First-principles data

compound; symmetry; case; method; remark; result
Ti-Al compound Ti₈Al; I4/mmm; (001) surface plane, 3.9 Å thin film; r2SCAN; -; average DOS within approximately ±0.2 eV of the Fermi level 1.105 states/eV per atom
barium ruthenium vanadium oxide BaRuV₂O₈; P3̄m1; -; r2SCAN; -; "lattice parameter a 5.509 Å; unit-cell edge length c 7.143 Å; crystal density 4.141 g/cm^3; average distance from each atom to its closest neighbor 1.811 Å; smallest interatomic separation 1.648 Å"
Zn₂OS; I4̄2d; -; HSE12; -; "calculated direct gap Eg,dir 2.884 eV; hole effective mass (harmonic mean over directions) 0.677 m_0"
gallium aluminum antimonide Ga₂AlSb₃; P6₃mc; (101̄0) surface plane, 7.5 Å thin film; PET-MAD-S 1.6 (machine-learned potential); -; surface formation energy 0.52 J/m²
barium palladium phosphide BaPd₂P₄; I4/mmm; (100) surface plane, 13.6 Å thin film; HSE06; doubtful: it includes the strain energy of another functional's geometry; surface formation energy 0.46 J/m²
Sn₈Ge₂S₉Se; P1; -; PBEsol; -; "lattice parameter a 4.011 Å; unit-cell parameter b 7.004 Å; unit-cell edge length c 16.58 Å"
Pd7GaAs2; I4/mmm; (100) surface, 5.9 Å film; r²SCAN+SOC; doubtful: it includes the strain energy of another functional's geometry; surface formation energy 1.16 J/m²
cobalt aluminum germanide Co₄Al₃Ge; Pmmm; Ge_Al[0] (next to 6 Al and 8 Co), 32-site supercell; r2SCAN; -; "average DOS within approximately ±0.4 eV of the Fermi level 0.365 states/eV per atom; spin polarization ratio near the Fermi energy 41.72 %; total spin magnetic moment of the cell 8.311 Bohr magnetons; largest on-site spin moment 0.669 Bohr magnetons"
barium gold antimonide Ba₂AuSb; -; (110)-cut slab, roughly 12 angstroms thick, using the ordered phase's crystallographic axes, outermost antimony atoms replaced by bismuth; PBEsol+D3; -; ionisation energy 3.05 eV
Al2BAs3; I-4m2; (100) surface, 5.6 Å film; r2SCAN; doubtful; work function Φ 5.22 eV
SrAlInGe2O8; P3; -; r2SCAN; -; formation energy -2.34 eV/atom
Ba2Fe2OS2F2; I4/mmm; neutral S vacancy, 36-atom cell; HSE06; -; "total spin magnetic moment of the cell 30 Bohr magnetons; largest on-site spin moment 3.442 Bohr magnetons"